First-principles data

r2SCAN+SOC run on Cu2InSn in Amm2 (remark: doubtful: it includes the strain energy of another functional's geometry) finished: enthalpy of formation = 0.0 eV per atom
hybrid DFT (HSE06) run on In2Au4SbAs in I4/mmm, #139 (remark: doubtful: it includes the strain energy of another functional's geometry) finished: enthalpy of formation = 0.0 eV per atom
r2SCAN+rVV10 run on HgInBr4 in P-1 finished: enthalpy of formation = -1.0 eV per atom
DFT (PBEsol) run on Hf3CoBi in P2_1/m, #11 finished: enthalpy of formation = -0.3 eV per atom
hybrid DFT (HSE06) run on CaAu5Ge2 in Immm, #71 (remark: doubtful: it includes the strain energy of another functional's geometry) finished: enthalpy of formation = -0.3 eV per atom
LAK run on Zr2MoAg in P4/mmm (remark: doubtful: it includes the strain energy of another functional's geometry) finished: enthalpy of formation = 0.0 eV per atom
DFT (LDA) run on Mg4Au3Ga in R-3m, #166 (remark: doubtful: it includes the strain energy of another functional's geometry) finished: enthalpy of formation = -0.5 eV per atom
rev-vdW-DF2 run on Hf6ZnBi2 in P-62m, #189 (remark: doubtful: it includes the strain energy of another functional's geometry) finished: enthalpy of formation = -0.2 eV per atom
SCAN+rVV10 run on MgCo2 in Fd-3m finished: enthalpy of formation = 0.0 eV per atom
DFT (r2SCAN) run on Sc2Hf2CoIrCu2 in P-4m2, #115 finished: enthalpy of formation = -0.5 eV per atom
hybrid DFT (HSE06) run on Pt4AuNi5 in P4/mmm, #123 (remark: doubtful: it includes the strain energy of another functional's geometry) finished: enthalpy of formation = -0.2 eV per atom
rev-vdW-DF2 run on Hf5Ni3 in P4/mmm (remark: doubtful: it includes the strain energy of another functional's geometry) finished: enthalpy of formation = -0.4 eV per atom